otherwise H-covered AlN(0001) surface, reaction H2O(g) + C2H5* → OH* + C2H6(g) (exchange with a surface group; the molecule's H atom bonds to the surface group's C atom, and the rest of the molecule stays on the surface) at a surface Al atom, H on three top atoms in four, a neighbouring Al bears H, 1.00 nm² cell / transition-state theory on r²SCAN+rVV10 (remark: not checked against measurements; the surface rearranged as it relaxed) / log10 of the rate constant (s⁻¹) for reaction from the adsorbed state at 1100 °C: 9.7 / log10 of the rate constant (s⁻¹) for reaction from the adsorbed state at 1350 °C: 10.2 / log10 of the rate constant (s⁻¹) for reaction from the adsorbed state at 1600 °C: 10.6
wurtzite gallium(III) nitride (P63mc, No. 186), fluorine–zinc defect pair (FN–ZnGa), charge 0, spin 1/2, about C1 symmetry, nucleus: Ga with 4 N at 1.94 to 1.95 Å, 3.15 Å from the atom with the most spin / r²SCAN on HSE06 geometries (remark: this charge is never the stable one; the isotropic part lacks core polarization; in a test radical the isotropic part was over 25% off the all-electron value) / A_iso(⁶⁹Ga): 80.7 MHz / b(⁶⁹Ga) (axial hf term, A∥ = a + 2b): 3.17 MHz
α-cristobalite SiO2(101) with 2.4 OSiMe3 and 2.4 OH per nm², N atom (in a molecule with no bond to the surface; bonded to H, N and C; donating an H bond to O) of intact adsorbed benzotriazole, coverage 0.61 per nm² / HSE06 ΔSCF on r²SCAN+rVV10 geometries (remark: its lab check passed, but had no case like this; one of several forms of this termination) / BE(N 1s) relative to E_vac of the surface prior to adsorption (single-line experimental calibration): 406.07 eV
gas-phase ligand exchange via proton transfer MoBr4 + (CH3)2NNH2 → Mo(CH3N(CH3)NH)Br3 + HBr / PBE0-D3(BJ)//ωB97X-D3(BJ) (remark: the same calculation in ωB97M-V missed its lab check on transition metals' reaction enthalpies) / ΔH_rxn at 298 K: -13.9 kJ mol⁻¹
carbon-depositing step CCHCHC* → CHCHC* + C* on aluminum-terminated Ni2Al3(10-11) / rev-vdW-DF2 (remark: this method missed its lab check) / Ea from the adsorbed reactant: 1.48 eV
zinc blende indium(III) phosphide (F-43m, No. 216), substitutional platinum impurity at the indium site (PtIn), total magnetic moment 3 μB for q = 0 and 2 μB for q = -1 / HSE06 hybrid DFT (remark: the spin is unsure) / total mass-weighted distortion ΔQ (0/-1): 3.61 amu^½ Å / largest shift in atomic position between the relaxed 0 and -1 charge states: 0.15 Å
H-elimination step cyclo[C(CH2O)CHCHCHCH]* → cyclo[C(CHO)CHCHCHCH]* + H* on an Ir(100) slab / RPBE//rev-vdW-DF2 (remark: not checked against measurements) / surface reaction energy ΔE, each adsorbate in its own cell: -0.07 eV
zinc blende aluminium arsenide, magnesium hopping between interstitial positions, path: the lowest for long-range travel, charge +2 / DFT (PBEsol) (remark: not checked against measurements) / migration barrier Em: 0.97 eV / volume of migration, defined as +∂Em/∂p: 2.8 Å³ / biaxial strain sensitivity of the activation energy for migration, (001) plane, tension positive: -12 meV/% / lowest (signed) strain coefficient of the migration energy among orientations, under uniaxial tension along [110]: -23 meV/% / (∂Em/∂ε)_max over orientations, uniaxial stress along [110], tension positive: 10 meV/%